Simulation summary

When the scandium tungsten oxide Sc₂WO₆ (P4₂/mnm) is calculated with r²SCAN, the r2SCAN phonon thermal conductivity in the a direction at room temperature from Boltzmann transport theory is 10.46 W/m·K, the lattice thermal conductivity along the b axis at room temperature (BTE, r2SCAN) is 10.46 W/m·K, the c-axis lattice thermal conductivity at room temperature from the Boltzmann transport equation with r2SCAN is 9.48 W/m·K, the Λ at κ_cum/κL = 0.5 (r2SCAN phonon BTE, 300 K) is 52.5 nm, the average lattice thermal conductivity κL at room temperature without isotope scattering (Boltzmann transport equation, r2SCAN) is 10.18 W/m·K and the four-phonon (4ph) share of scattering among the phonons responsible for heat transport at room temperature from the Peierls–Boltzmann equation in r2SCAN is 7.3 %.